Relaxed structures from a DFT study of Zn on Hf's site near the interface of amorphous HfO2 on amorphous In3GaZn2O8

They can include metastable forms and reference structures, such as a clean host or a free molecule. Learned potentials proposed many of the starting structures, and made any amorphous part.

A periodic cell (Ga10Hf39In30O160Zn21, charge +4), relaxed in r2SCAN:
260
Lattice="11 0 0 0 11 0 0 0 26.6804" pbc="T T T"
O 7.899 0.908 0.043
O 4.386 5.708 0.344
In 1.734 9.236 0.286
O 5.077 -0.001 0.547
O 3.481 8.233 0.739
Ga 0.849 4.072 0.754
O 10.513 5.383 0.921
In 9.641 1.819 0.961
Zn 5.004 1.88 1.067
O 0.389 7.778 1.152
O 7.007 5.313 1.43
Zn 6.926 7.405 1.474
O 7.444 9.588 1.496
O 8.856 7.325 1.62
In 9.672 9.37 1.799
O 0.571 2.611 1.929
O 0.737 10.19 1.949
In 1.868 0.946 2.042
O 1.942 5.028 2.017
In 4.825 9.482 1.97
Zn 7.191 0.424 2.087
In 3.666 6.476 2.11
In 8.886 5.234 2.341
O 3.556 2.161 2.418
Zn 5.92 4.111 2.43
Ga 0.741 6.444 2.426
O 9.207 0.374 2.475
O 6.393 2.248 2.514
O 9.116 3.172 2.777
O 5.392 7.595 2.778
O 3.15 10.408 2.994
Zn 3.022 3.783 3.332
O 2.134 7.311 3.317
O 4.607 4.994 3.49
O 5.84 10.706 3.482
O 10.51 5.879 3.677
Zn 4.314 0.876 3.792
In 1.578 9.219 3.77
O 10.29 9.078 3.904
Zn 7.721 2.358 3.95
In 10.985 3.399 3.962
O 0.702 1.28 4.231
O 7.883 5.614 4.24
In 9.967 0.118 4.515
In 5.774 6.556 4.664
In 9.247 7.371 4.662
O 1.855 3.865 4.861
O 7.28 8.058 4.943
O 8.027 0.676 4.971
In 6.657 9.935 5.298
O 3.553 1.413 5.432
O 7.077 3.072 5.686
O 9.809 3.65 5.651
Ga 8.128 4.628 5.822
O 3.888 6.892 5.751
O 1.894 9.194 5.83
In 1.572 1.345 6.179
In 2.638 5.255 6.209
O 4.753 9.74 6.314
O 6.29 5.427 6.373
O 10.725 0.103 6.517
O 9.928 7.981 6.523
Ga 3.422 8.451 6.598
Ga 4.271 0.454 6.837
Zn 5.53 3.579 6.819
In 7.665 1.405 6.979
Zn 0.325 9.228 6.961
O 7.419 10.359 7.217
O 5.578 1.614 7.407
O 8.807 5.372 7.401
O 3.864 4.185 7.477
O 1.046 5.562 7.471
In 10.565 4.024 7.665
O 2.74 0.407 7.831
O 0.871 2.343 7.919
Ga 9.138 7.124 7.892
O 9.104 2.325 8.093
Zn 6.503 6.039 8.175
O 3 8.108 8.418
In 10.387 0.62 8.568
O 7.549 7.601 8.707
O 6.376 4.054 8.756
O 0.54 9.771 8.87
Zn 1.389 6.715 8.992
In 7.041 9.672 9.114
Zn 2.148 2.068 9.348
O 10.387 7.053 9.252
Zn 5.425 1.321 9.42
In 2.655 9.971 9.428
In 4.404 4.457 9.544
O 4.945 10.403 9.598
O 7.292 1.189 9.718
In 8.03 3.337 9.736
O 9.081 10.061 9.731
O 10.008 4.277 9.772
O 5.397 6.399 9.788
O 4.015 2.469 9.902
O 2.718 5.652 10.129
Ga 10.518 8.819 10.259
O 10.458 1.242 10.542
In 3.774 7.393 10.591
O 2.307 0.543 10.711
O 1.287 7.884 10.71
Ga 9.762 5.95 10.753
O 7.967 5.289 11.139
O 1.651 3.012 11.157
In 6.966 7.096 11.206
O 6.607 9.143 11.187
In 8.557 0.558 11.26
O 9.154 7.698 11.32
O 3.455 9.174 11.536
In 10.609 3.11 11.578
Ga 5.082 10.167 11.576
O 8.494 2.708 11.773
Zn 0.798 0.429 11.869
In 3.544 1.971 11.95
In 2.087 4.862 12
O 10.863 9.714 12.043
O 4.066 4.084 12.116
O 10.95 5.294 12.055
O 5.42 0.94 12.241
O 5.113 6.824 12.473
Zn 7.829 4.181 12.795
In 1.375 8.359 12.765
O 10.739 1.53 13.134
In 9.131 8.777 13.124
O 8.192 10.742 13.134
Ga 4.87 5.187 13.317
O 2.168 6.466 13.445
O 2.472 0.986 13.508
O 5.09 9.912 13.625
O 7.524 7.627 13.79
O 1.232 3.897 13.898
O 6.367 4.316 13.917
O 10.664 7.6 13.919
Zn 5.66 8.092 13.903
O 9.303 4.891 13.957
Hf 6.265 0.469 14.247
Hf 0.178 5.677 14.231
Zn 3.289 10.394 14.351
Zn 9.575 0.82 14.515
Hf 1.111 2.054 14.701
O 2.183 8.79 14.707
O 4.151 5.305 15.033
O 5.15 1.962 15.107
O 0.343 0.052 15.385
O 7.956 0.59 15.433
O 10.174 2.526 15.417
O 9.303 5.332 15.352
Zn 7.782 6.699 15.424
Hf 3.045 7.004 15.436
O 4.834 7.986 15.661
Hf 5.743 3.924 15.87
O 1.263 6.054 15.969
O 5.723 10.727 16.112
O 2.376 2.341 16.221
O 2.999 10.733 16.289
O 7.399 2.916 16.533
O 6.59 5.612 16.49
Zn 9.318 3.669 16.641
Hf 1.214 9.834 16.641
Hf 4.272 1.167 16.867
O 7.654 7.999 16.94
Hf 5.79 8.944 17.187
O 10.769 8.237 17.35
Hf 7.782 1.01 17.381
O 4.488 3.412 17.38
O 2.565 7.797 17.385
O 0.176 4.111 17.531
O 9.482 10.715 17.666
Hf 2.055 3.307 17.924
Hf 0.859 6.58 17.901
O 8.711 4.795 18.034
O 5.9 1.271 18.293
O 9.227 2.091 18.326
Hf 9.01 8.827 18.309
Hf 7.026 6.038 18.398
O 5.357 7.427 18.487
O 4.484 9.919 18.514
O 7.206 10.047 18.491
O 1.233 10.695 18.471
O 3.324 1.804 18.676
O 2.211 5.143 18.81
O 0.873 2.171 19.153
Hf 10.458 0.568 19.278
O 5.989 4.755 19.345
Hf 10.11 3.707 19.407
Hf 3.645 8.169 19.426
Hf 5.198 2.964 19.466
O 10.709 5.873 19.533
O 8.357 7.212 19.473
O 1.499 7.681 19.735
O 10.024 9.466 19.98
Hf 5.905 10.713 20.042
Hf 2.477 0.66 20.13
O 6.809 2.368 20.489
O 8.645 4.534 20.579
O 4.501 1.031 20.739
O 9.803 1.994 20.747
Hf 1.545 5.742 20.749
O 3.631 6.583 20.707
O 2.692 9.694 20.742
O 5.075 9.055 20.919
O 0.606 0.179 21.039
O 4.261 3.677 21.146
O 0.453 4.007 21.081
Hf 9.308 6.336 21.131
Hf 0.682 9.068 21.223
O 7.353 10.629 21.376
O 2.285 1.92 21.745
Hf 7.559 3.424 21.945
O 0.124 6.969 21.902
Hf 0.298 2.134 22.127
O 8.05 7.592 22.095
Hf 4.437 5.469 22.238
O 6.447 5.142 22.372
O 2.289 5.606 22.607
Hf 3.909 9.115 22.621
Hf 4.15 2.134 22.668
Hf 8.206 9.508 22.678
O 1.967 8.553 22.841
O 10.221 9.394 22.809
O 8.895 5.298 23.021
O 4.189 0.018 23.133
O 6.225 2.336 23.23
O 8.914 2.576 23.302
O 4.824 7.344 23.284
O 4.074 4.029 23.641
O 0.599 0.657 23.755
O 0.451 3.24 23.845
Hf 7.286 6.534 23.779
Hf 1.379 6.862 23.872
O 7.273 8.601 24.274
O 8.602 10.888 24.299
O 3.225 1.825 24.583
Hf 9.734 4.188 24.561
Hf 7.508 1.697 24.685
Hf 10.513 10.23 24.714
O 6.134 0.165 24.939
O 10.957 5.885 24.919
O 3.77 9.171 24.871
O 5.788 5.774 24.997
O 2.829 6.287 25.1
Hf 4.127 0.099 25.278
Hf 1.187 1.875 25.297
O 0.594 8.48 25.265
O 8.068 3.461 25.536
O 8.448 6.194 25.458
Hf 3.871 4.287 25.608
Hf 4.52 7.354 25.594
Hf 7.296 9.842 26.044
O 10.843 0.54 26.236
O 10.614 3.107 26.216
O 9.295 9.11 26.233
O 5.327 3.125 26.345
O 2.188 3.487 26.311
Zn 6.782 4.674 26.305
Hf 10.05 7.083 26.352
O 2.393 0.286 26.532
O 6.064 8.272 26.594

A periodic cell (Ga10Hf39In30O160Zn21, charge +2), relaxed in r2SCAN:
260
Lattice="11 0 0 0 11 0 0 0 26.6804" pbc="T T T"
O 4.386 5.707 0.297
In 1.743 9.227 0.269
O 5.111 10.972 0.47
Ga 0.836 4.066 0.714
O 3.502 8.238 0.687
In 9.625 1.815 0.93
O 10.49 5.358 0.868
Zn 5.098 1.841 1.068
O 0.42 7.742 1.09
O 7.021 5.255 1.387
Zn 6.897 7.335 1.413
O 8.847 7.314 1.521
O 7.425 9.669 1.467
In 9.608 9.366 1.774
O 0.586 2.588 1.877
O 1.945 5.041 1.939
In 4.879 9.486 1.941
O 0.694 10.182 1.877
In 1.875 0.929 1.977
In 3.666 6.482 2.072
In 8.89 5.231 2.321
Zn 7.226 0.387 2.358
O 3.584 2.116 2.397
Ga 0.742 6.434 2.396
O 9.241 0.387 2.455
O 6.443 2.253 2.491
Zn 5.936 4.102 2.453
O 9.15 3.168 2.743
O 5.389 7.582 2.74
O 3.125 10.378 2.896
Zn 3.033 3.772 3.23
O 2.127 7.323 3.271
O 4.597 5.004 3.449
O 10.495 5.91 3.636
O 5.758 10.674 3.553
In 1.534 9.227 3.688
Zn 4.212 0.823 3.843
O 10.252 9.057 3.874
Zn 7.751 2.443 3.968
In 10.995 3.329 3.969
O 0.7 1.222 4.233
O 7.871 5.592 4.216
In 9.925 0.107 4.486
In 9.213 7.347 4.649
O 1.862 3.915 4.723
In 5.741 6.568 4.663
O 7.979 0.668 4.913
O 7.262 8.075 4.868
In 6.612 9.918 5.338
O 3.479 1.274 5.515
O 9.754 3.588 5.606
O 7.02 3.079 5.679
O 3.806 6.91 5.693
O 1.836 9.329 5.748
Ga 8.057 4.629 5.839
In 1.52 1.041 6.223
In 2.615 5.212 6.152
O 6.304 5.505 6.367
O 4.738 9.668 6.395
O 10.596 0.028 6.495
O 9.884 7.846 6.545
Ga 3.314 8.461 6.555
In 7.632 1.413 6.934
Zn 5.478 3.579 6.909
Zn 0.246 9.151 6.887
Ga 4.251 0.379 6.953
O 7.478 10.336 7.204
O 5.566 1.563 7.409
O 0.969 5.438 7.362
O 3.805 4.267 7.529
O 8.802 5.229 7.451
In 10.544 3.894 7.63
O 2.711 0.258 7.936
O 0.816 2.183 7.911
Ga 9.159 6.95 7.937
O 9.066 2.281 8.114
Zn 6.332 6.052 8.181
O 2.737 8.088 8.288
In 10.303 0.558 8.588
O 6.301 4.088 8.834
Zn 1.458 6.633 8.786
O 7.574 7.498 8.778
O 0.409 9.708 8.756
In 6.997 9.622 9.067
Zn 2.13 1.916 9.317
O 10.465 6.941 9.291
Zn 5.423 1.343 9.416
In 4.266 4.491 9.592
In 2.498 9.784 9.575
O 5.026 10.411 9.56
O 7.283 1.232 9.737
In 7.978 3.353 9.78
O 10.014 4.219 9.803
O 5.238 6.443 9.83
O 9.008 9.994 9.771
O 3.966 2.446 9.861
Ga 10.395 8.723 10.103
O 2.554 5.81 10.231
O 10.425 1.038 10.631
O 2.22 0.471 10.755
Ga 9.797 5.851 10.851
In 6.981 7.033 11.015
O 1.03 8.496 10.984
O 1.646 3.023 11.092
O 7.997 5.257 11.229
In 3.769 7.231 11.18
O 6.637 9.062 11.166
In 8.457 0.537 11.28
O 9.226 7.657 11.345
In 10.607 2.963 11.509
O 3.558 9.201 11.506
Ga 5.157 10.157 11.507
O 8.48 2.685 11.811
In 3.494 1.941 11.892
Zn 0.766 0.276 12.011
O 4.05 4.133 11.999
In 1.996 4.85 12.045
O 5.412 0.927 12.225
O 10.825 5.116 12.267
O 5.366 6.731 12.558
Zn 8.02 4.192 12.974
In 1.055 8.243 13.026
O 10.7 9.941 13.07
O 8.008 10.637 13.075
O 2.577 6.691 13.161
In 9.052 8.632 13.189
O 10.784 1.695 13.252
Ga 4.937 5.073 13.283
O 2.512 0.984 13.501
O 5.185 9.896 13.653
O 1.511 3.976 13.895
O 6.336 4.067 13.88
Zn 5.783 8.079 13.951
O 10.533 7.204 14.055
O 7.589 7.599 14.06
Hf 6.385 0.481 14.151
Zn 3.331 10.355 14.2
Zn 9.809 0.328 14.343
Hf 10.985 5.233 14.529
O 9.001 4.8 14.565
Hf 1.151 2.118 14.702
O 2.123 8.809 14.757
O 4.184 5.271 14.993
O 5.209 1.887 15.157
O 8.204 0.88 15.276
Hf 3.075 6.991 15.327
Zn 8.182 6.454 15.457
O 0.459 0.277 15.579
O 4.826 7.975 15.651
O 10.928 3.392 15.774
Hf 5.729 3.902 15.844
O 1.34 6.087 15.9
O 2.628 2.131 16.13
O 6.089 10.722 16.126
Zn 9.054 3.526 16.21
O 3.248 10.565 16.204
O 6.7 5.549 16.425
Hf 1.37 9.868 16.609
O 7.291 2.901 16.654
Hf 4.442 0.979 16.838
O 9.774 6.068 16.972
O 7.65 7.964 16.951
Hf 5.843 8.91 17.115
O 10.851 8.471 17.239
Hf 7.838 0.989 17.256
O 4.458 3.505 17.44
O 2.588 7.828 17.363
O 9.478 10.739 17.628
Hf 2.386 3.123 17.742
O 9.104 4.958 17.703
Hf 0.733 6.752 17.786
O 0.855 4.536 17.946
O 9.349 2.163 18.186
O 5.997 1.216 18.308
Hf 7.01 6.13 18.309
Hf 9.016 8.837 18.264
O 5.377 7.391 18.447
O 4.542 9.908 18.44
O 7.259 9.977 18.522
O 1.364 10.683 18.459
O 3.473 1.674 18.62
O 2.056 5.092 18.686
O 0.992 2.167 18.971
Hf 10.553 0.607 19.154
O 6.163 4.712 19.247
Hf 10.233 3.711 19.345
Hf 3.622 8.177 19.346
Hf 5.351 2.927 19.449
O 8.363 7.209 19.433
O 10.722 5.947 19.541
O 1.49 7.727 19.691
O 10.069 9.476 19.909
Hf 5.954 10.659 20.01
Hf 2.545 0.648 20.111
O 8.717 4.489 20.44
O 6.933 2.376 20.475
O 3.574 6.444 20.493
O 9.926 2.01 20.62
O 4.575 1.012 20.722
O 2.729 9.691 20.705
Hf 1.499 5.822 20.753
O 5.074 9 20.855
O 0.649 0.199 20.974
O 0.542 4.001 20.993
O 4.34 3.656 21.065
Hf 9.3 6.319 21.067
Hf 0.677 9.107 21.186
O 7.342 10.615 21.392
O 2.329 1.933 21.697
Hf 7.615 3.478 21.929
O 0.11 6.977 21.891
Hf 0.34 2.128 22.091
O 8.08 7.585 22.067
Hf 4.429 5.468 22.153
O 6.449 5.177 22.294
Hf 4.208 2.137 22.629
O 2.304 5.662 22.566
Hf 3.927 9.123 22.584
Hf 8.218 9.493 22.673
O 1.988 8.562 22.785
O 10.248 9.403 22.763
O 8.888 5.242 22.919
O 4.196 0.03 23.088
O 6.261 2.37 23.162
O 8.99 2.561 23.211
O 4.802 7.32 23.179
O 4.086 4.052 23.569
O 0.623 0.667 23.699
Hf 7.285 6.54 23.742
O 0.493 3.259 23.789
Hf 1.389 6.898 23.871
O 7.253 8.6 24.24
O 8.639 10.882 24.228
O 3.258 1.848 24.54
Hf 9.757 4.206 24.514
Hf 7.566 1.679 24.612
Hf 10.528 10.24 24.688
O 3.813 9.171 24.808
O 6.153 0.189 24.87
O 10.969 5.894 24.879
O 5.795 5.781 24.956
O 2.834 6.301 25.064
Hf 4.148 0.108 25.239
O 0.613 8.5 25.223
Hf 1.203 1.884 25.252
O 8.046 3.503 25.388
O 8.48 6.186 25.361
Hf 3.875 4.287 25.56
Hf 4.539 7.359 25.575
Hf 7.281 9.899 26.075
O 10.87 0.549 26.181
O 10.603 3.097 26.153
O 9.291 9.125 26.186
O 5.297 3.119 26.326
O 2.18 3.502 26.256
Zn 6.757 4.623 26.274
Hf 10.033 7.09 26.338
O 2.409 0.283 26.475
O 7.96 0.961 26.574
O 6.072 8.269 26.56

A periodic cell (Ga10Hf39In30O160Zn21, charge +1, net moment 1 μB), relaxed in r2SCAN:
260
Lattice="11 0 0 0 11 0 0 0 26.6804" pbc="T T T"
O 4.381 5.73 0.305
In 1.746 9.224 0.254
O 5.101 10.98 0.476
Ga 0.836 4.061 0.729
O 3.505 8.246 0.701
In 9.629 1.809 0.927
O 10.508 5.37 0.886
Zn 5.095 1.839 1.071
O 0.425 7.75 1.094
O 7.03 5.262 1.388
Zn 6.905 7.346 1.403
O 8.854 7.318 1.517
O 7.434 9.667 1.463
In 9.62 9.368 1.774
In 1.897 0.931 1.947
O 0.592 2.582 1.89
In 4.888 9.49 1.94
O 0.71 10.186 1.884
O 1.951 5.037 1.958
In 3.673 6.49 2.086
Zn 7.237 0.389 2.336
In 8.897 5.25 2.33
O 3.586 2.135 2.405
Zn 5.935 4.098 2.429
Ga 0.748 6.438 2.396
O 9.252 0.39 2.464
O 6.451 2.252 2.488
O 5.406 7.588 2.745
O 9.163 3.185 2.752
O 3.139 10.39 2.905
Zn 3.037 3.782 3.272
O 2.132 7.33 3.274
O 4.614 5.004 3.444
O 10.508 5.924 3.65
O 5.78 10.68 3.552
In 1.547 9.237 3.694
Zn 4.233 0.833 3.829
O 10.264 9.062 3.873
Zn 7.766 2.445 3.953
In 0.003 3.347 3.981
O 7.891 5.609 4.227
O 0.694 1.248 4.263
In 9.951 0.098 4.506
In 5.769 6.562 4.659
In 9.247 7.358 4.687
O 1.863 3.939 4.764
O 8.008 0.674 4.915
O 7.288 8.077 4.889
In 6.641 9.924 5.338
O 3.496 1.316 5.492
O 9.779 3.616 5.633
O 7.043 3.092 5.66
O 3.833 6.9 5.678
Ga 8.084 4.644 5.849
O 1.856 9.311 5.755
In 1.535 1.107 6.231
In 2.607 5.239 6.215
O 6.321 5.505 6.372
O 4.755 9.695 6.362
O 10.645 0.009 6.523
Ga 3.354 8.459 6.527
O 9.915 7.911 6.572
Ga 4.271 0.408 6.91
In 7.652 1.433 6.914
Zn 5.503 3.587 6.88
Zn 0.33 9.153 6.987
O 7.491 10.361 7.213
O 5.593 1.564 7.414
O 8.826 5.295 7.441
O 3.829 4.231 7.513
O 1 5.494 7.461
In 10.559 3.941 7.663
O 2.746 0.294 7.914
O 0.83 2.217 7.917
Ga 9.16 7.023 7.957
O 9.061 2.293 8.116
Zn 6.371 6.058 8.185
O 2.811 8.095 8.262
In 10.298 0.542 8.577
O 6.344 4.073 8.82
O 7.553 7.545 8.77
Zn 1.454 6.712 8.94
O 0.493 9.734 8.879
In 7.043 9.665 9.097
Zn 2.153 1.927 9.318
O 10.416 6.969 9.318
Zn 5.449 1.319 9.412
In 2.645 9.793 9.532
In 4.33 4.468 9.57
O 5.024 10.388 9.597
O 7.302 1.181 9.805
In 7.989 3.303 9.814
O 10.011 4.204 9.815
O 5.275 6.456 9.832
O 9.058 9.981 9.775
O 4.004 2.432 9.869
O 2.654 5.683 10.196
Ga 10.509 8.753 10.276
O 10.412 1.114 10.558
O 2.305 0.452 10.742
Ga 9.771 5.84 10.82
O 1.3 8.011 10.767
In 6.993 7.074 11.017
O 1.661 2.978 11.099
In 3.748 7.219 11.129
O 7.959 5.233 11.197
O 6.717 9.144 11.231
In 8.526 0.478 11.329
O 9.172 7.593 11.363
In 10.619 2.958 11.538
O 3.596 9.191 11.559
Ga 5.187 10.168 11.567
Zn 0.784 0.297 11.869
In 3.544 1.948 11.904
O 8.501 2.674 11.877
O 4.104 4.104 12.027
In 2.05 4.805 12.022
O 10.835 5.094 12.242
O 10.754 9.645 12.197
O 5.478 0.964 12.251
O 5.389 6.764 12.558
Zn 7.963 4.24 12.942
In 1.174 8.166 12.859
O 2.631 6.62 13.14
O 10.861 1.498 13.155
In 9.126 8.621 13.185
O 8.201 10.686 13.24
Ga 4.94 5.11 13.295
O 2.616 1.028 13.548
O 5.202 9.966 13.672
O 1.533 3.914 13.86
O 6.331 4.096 13.929
O 10.614 7.247 13.968
Zn 5.748 8.131 13.952
O 7.581 7.774 14.12
Hf 6.347 0.596 14.203
Zn 3.33 10.344 14.243
Zn 9.706 0.518 14.421
Hf 10.962 5.188 14.411
O 8.912 4.991 14.535
Hf 1.193 2.064 14.679
O 2.105 8.797 14.668
O 4.173 5.319 14.999
O 5.125 1.951 15.199
O 8.123 1.194 15.302
O 10.62 3.246 15.294
Hf 3.037 7.016 15.337
O 0.371 0.123 15.446
Zn 7.976 6.51 15.448
O 4.774 8.049 15.652
Zn 8.837 3.348 15.825
O 1.284 5.997 15.826
Hf 5.64 3.965 15.902
O 6.071 10.8 16.122
O 3.123 10.639 16.219
O 2.412 2.275 16.285
O 6.573 5.638 16.486
Hf 1.283 9.772 16.634
O 7.232 3.034 16.771
Hf 4.24 1.132 16.893
O 9.552 6 17.045
O 7.555 8.024 17.003
Hf 5.767 9.035 17.131
Hf 7.746 1.04 17.328
O 2.495 7.836 17.285
O 10.802 8.299 17.309
O 4.394 3.539 17.435
O 9.428 10.721 17.574
O 0.381 4.258 17.682
O 8.905 5.101 17.79
Hf 0.804 6.466 17.796
Hf 2.17 3.384 17.933
O 9.261 2.108 18.238
O 5.881 1.296 18.289
Hf 9.014 8.832 18.251
Hf 6.847 6.238 18.373
O 1.276 10.682 18.427
O 5.267 7.493 18.454
O 4.46 10.001 18.46
O 7.208 10.081 18.534
O 3.372 1.825 18.694
O 2.339 5.297 18.805
O 0.923 2.159 19.096
Hf 10.469 0.579 19.186
Hf 10.226 3.681 19.303
O 6.041 4.799 19.317
Hf 5.233 2.999 19.45
O 8.328 7.214 19.437
Hf 3.558 8.235 19.387
O 10.716 5.904 19.514
O 1.471 7.732 19.702
O 10.009 9.506 19.921
Hf 5.929 10.761 20.041
Hf 2.482 0.697 20.119
O 6.839 2.382 20.446
O 8.67 4.501 20.407
O 4.513 1.076 20.741
O 9.834 1.984 20.661
Hf 1.559 5.797 20.693
O 3.638 6.714 20.736
O 2.688 9.726 20.716
O 5.069 9.102 20.862
O 0.603 0.195 20.983
O 0.498 4.005 20.998
O 4.262 3.72 21.102
Hf 9.303 6.3 21.057
Hf 0.665 9.087 21.182
O 7.328 10.66 21.418
O 2.285 1.938 21.731
Hf 7.611 3.458 21.881
O 0.107 6.974 21.866
Hf 0.281 2.14 22.083
O 8.074 7.577 22.057
Hf 4.44 5.498 22.213
O 6.455 5.159 22.31
Hf 4.17 2.155 22.638
O 2.291 5.615 22.557
Hf 3.919 9.113 22.576
Hf 8.215 9.49 22.654
O 1.972 8.558 22.792
O 10.237 9.392 22.768
O 8.896 5.243 22.912
O 4.179 0.021 23.09
O 6.248 2.362 23.149
O 8.975 2.562 23.207
O 4.867 7.36 23.251
O 4.09 4.053 23.614
O 0.6 0.668 23.701
Hf 7.29 6.54 23.741
O 0.467 3.258 23.797
Hf 1.379 6.869 23.829
O 7.295 8.6 24.247
O 8.633 10.881 24.227
O 3.237 1.838 24.545
Hf 9.741 4.212 24.514
Hf 7.554 1.68 24.593
Hf 10.523 10.234 24.681
O 3.78 9.175 24.824
O 6.147 0.183 24.871
O 10.973 5.885 24.884
O 5.805 5.78 24.97
O 2.84 6.306 25.042
Hf 4.141 0.104 25.233
Hf 1.185 1.889 25.242
O 0.601 8.486 25.222
O 8.036 3.493 25.389
O 8.491 6.175 25.362
Hf 3.865 4.302 25.586
Hf 4.539 7.368 25.57
Hf 7.295 9.901 26.064
O 10.867 0.548 26.182
O 10.594 3.106 26.167
O 9.299 9.128 26.195
O 2.172 3.499 26.264
Zn 6.763 4.624 26.275
Hf 10.049 7.094 26.331
O 5.289 3.136 26.355
O 2.406 0.284 26.483
O 7.957 0.959 26.573
O 6.074 8.281 26.553
